{"compound": "Co3Si", "space_group": "Fm-3m", "system": "neutral Si-on-Co antisite (next to 8 Co), 32-atom cell", "method": "DFT-r2SCAN", "density of states within about 0.4 eV of the Fermi level [states/eV per atom]": 0.584, "spin polarisation near the Fermi level [%]": -40.76, "net spin moment of the cell [μB]": 29.71, "largest spin moment on one atom [μB]": 1.746}
{"compound": "Cr2Ru4BeSn", "space_group": "P4/mmm", "method": "DFT-PBEsol", "density [g/cm³]": 10.07, "mean distance to the nearest neighbour [Å]": 2.538, "mean distance from Sn to its 8 nearest neighbours [Å]": 2.648, "mean distance from Be to its 8 nearest neighbours [Å]": 2.502}
{"compound": "Zr4CoCu3", "space_group": "Pmm2", "system": "neutral Zr-on-Co antisite (ZrCo), cell size N_atoms = 32", "method": "DFT (LDA)", "density of states within about 0.4 eV of the Fermi level [states/eV per atom]": 1.049}
{"compound": "UFe4Sn2", "space_group": "P42/mnm", "system": "(100) surface, 10.6 Å film", "method": "DFT (LDA)", "net magnetic moment [μB per atom]": 0.56}
{"compound": "HfSnGe2O8", "space_group": "Imm2", "method": "DFT-r2SCAN", "mean electron effective mass [electron masses]": 0.29}
{"compound": "Ru4Rh", "space_group": "P-3m1", "system": "Pt on the Ru site (PtRu) (site 1 of 4), 4.17% Pt doping", "method": "r²SCAN+SOC", "density of states within about 0.4 eV of the Fermi level [states/eV per atom]": 0.928}
{"compound": "Mg2Ga2S2Se3", "space_group": "P-3m1", "method": "PET-OMat-S+D3(BJ) (machine-learned potential)", "formation energy [eV per atom]": -1.01}
{"compound": "pyrite-type SiN2", "system": "Ga on the N site (GaN), 1 out of 32", "method": "DFT-r2SCAN", "lattice constant a [Å]": 4.503, "mean distance from the doped site to its nearest neighbour [Å]": 1.788, "change in volume per atom [%]": 4.322}
{"compound": "Cu2Ni4Pd", "space_group": "Cm", "method": "MACE-MPA-0 (machine-learned potential)", "shear modulus (Hill average) [GPa]": 68.94, "Young's modulus (Hill average) [GPa]": 181.7, "highest zone-centre vibration of the computed cell [cm⁻¹]": 233.0, "energy of mixing from Cu2Pd5 and Cu2Ni5 in the C2/m structure [meV/atom]": 17.93, "Poisson's ratio (Hill average)": 0.318, "longitudinal speed of sound in a polycrystal [km/s]": 5.265}
{"compound": "Sr2ZnPAs", "space_group": "Cmc2_1", "system": "(110) slab, film 4.1 angstroms in thickness", "method": "DFT-PBEsol", "ionization potential [eV]": 3.18}
{"compound": "YCuSe2", "space_group": "P3m1", "system": "(11-20) slab, film 6.1 angstroms in thickness", "method": "AM05", "electron affinity [eV]": 3.36}
{"compound": "Y2Sc3InN6", "space_group": "C2", "system": "neutral Y-on-Sc antisite (YSc) (site 1 of 3), cell size N_atoms = 36", "method": "DFT-PBEsol", "computed widest gap near the Fermi level [eV]": 0.656, "computed gap between filled and empty levels [eV]": 0.656}
{"compound": "Ga2TeS", "system": "neutral vacant S site (VS) in a sheet, cell size N_atoms = 32", "method": "DFT (LDA)", "ionization potential [eV]": 5.39}
{"compound": "Hf2ZrFe9", "space_group": "R-3m", "system": "neutral vacant Fe site (VFe) (site 2 of 3), cell size N_atoms = 36", "method": "DFT-r2SCAN", "density of states within about 0.4 eV of the Fermi level [states/eV per atom]": 0.572, "spin polarisation near the Fermi level [%]": -21.20, "net spin moment of the cell [μB]": 50.06, "largest spin moment on one atom [μB]": 2.459}
{"compound": "BPSe4", "space_group": "I-4", "system": "(100) slab, film 11.2 angstroms in thickness", "method": "r²SCAN+rVV10", "remark": "doubtful: it includes the strain energy of another functional's geometry", "surface energy [J/m²]": 0.46}
{"compound": "Mg2OS", "space_group": "Pmmn", "system": "Po on the S site (PoS), 1 out of 8", "method": "DFT-HSE06", "substitution energy [eV]": 2.85}